Simulation summary

r2SCAN predicts that MnRhAs2 in Pmn21 has an electrons per atom (filled shells, Mn 3d) of 5.6, a band centre from the Fermi level (filled shells, Mn 3d) of -3.33 eV, an electrons per atom (filled shells, Rh 4d) of 8.3, a band centre from the Fermi level (filled shells, Rh 4d) of -3.13 eV, an electrons per atom (filled shells, As 4s) of 1.7 and a band centre from the Fermi level (filled shells, As 4s) of -11.79 eV.
r²SCAN+rVV10 gives K2UPu2Se6 in C2/m a hole mass (along b) of 0.81 m_e and a hole mass (along a) of 1.2 m_e.
r²SCAN+U predicts that Ba2La2NiW2O12 in R-3m has a field gradient Vzz (Ba) of 2.23 ×10²¹ V/m², a field gradient's asymmetry (Ba) of 0.00, a quadrupole coupling size (Ba) of 12.7 MHz, a highest NQR line (Ba) of 6.35 MHz, a field gradient Vzz (La) of -9.90 ×10²¹ V/m² and a field gradient's asymmetry (La) of 0.00.
r2SCAN gives CaNbF6 in C2/m a quadrupole coupling size (Nb) of 106 MHz and a highest NQR line (Nb) of 17.6 MHz.